According to r²SCAN+D3(BJ), Zr3SSe3Te2 [P3m1] has a density of 5.494 g/cm³, a mean distance to the nearest neighbour of 2.707 Å, a lattice constant a of 3.826 Å, a lattice constant c of 19.03 Å and a mean distance from the Zr site to its 6 nearest neighbours of 2.740 Å.
According to TM, hexagonal HfGe [P63/mmc] has a volume of 19.1 Å³/atom.
According to PBEsol, wurtzite beryllium monosulfide [P63mc] (-0.75% biaxial strain in the (11-20) plane) has a lowest optical phonon at the zone centre (negative if imaginary) of 155.2 cm⁻¹.
According to HSEsol, tetragonal Ti2ZnGe [P4/mmm] has a calculated band gap of 0.00 eV.
According to LAK, tetragonal Ba2Sc2O5 [P4/mmm] (at 6 GPa) has a calculated band gap of 1.95 eV.
According to PBEsol, cubic HfPdCuIn [F-43m] has a volume of 16.5 Å³/atom.
According to HSE12s, cubic CaSn2 [Fd-3m] has a volume of 28.9 Å³/atom.
According to LDA (VWN), hexagonal InBiO2 [P63/mmc] (-3.6% biaxial strain in the (11-20) plane) has a density of states within about 0.2 eV of the Fermi level of 0.149 states/eV per atom.
According to PET-MAD-S 1.6 (machine-learned potential), trigonal ZnHfN2 [P3m1] (+1.5% uniaxial strain along [0001]) has an energy relative to the unstrained cell of 2.880 meV/atom and a uniaxial stress, positive in tension of 5.213 GPa.
At the HSE06 level, cubic ZrZnCuIn [F-43m] shows a calculated band gap of 0.00 eV.
At the r2SCAN level, monoclinic RhGaBr6 [C2] (remark: doubtful: it includes the strain energy of another functional's geometry) shows a formation energy of -0.89 eV/atom.
According to TASK, tetragonal copper aluminium ditelluride (CuAlTe2) [I-42d] (-2.4% biaxial strain in the (001) plane, other dimensions held) has a calculated smallest direct gap of 2.396 eV. In experiments on unstrained CuAlTe2 (chalcopyrite, I-42d), the band gap is 2.06 eV (300 K).
According to HSE06, tetragonal Sc2Te [I4/mmm] (+1.5% biaxial strain in the (001) plane) has a volume of 22.9 Å³/atom.
At the LDA level, double perovskite MgLa2GeO6 (+3% uniaxial strain along [11-20]) (remark: doubtful) shows an energy relative to the unstrained cell of 7.201 meV/atom and a uniaxial stress, positive in tension of 7.565 GPa.
According to rVV10, monoclinic W4SeS3Te4 [Cm] has a bulk modulus of 44 GPa.
According to MACE-MPA-0 (machine-learned potential), trigonal RbKSeS [P3m1] has a formation energy of -0.93 eV/atom.